Simulation summary

Q: What does a learned potential (on structures that it relaxed and DFT didn't) give for CaYPd6 [Pmma, #51] (ion: H, by: interstitial, directions: 1)?
A: The MLIP migration barrier of interstitial H along the lowest-energy path is 0.49 eV.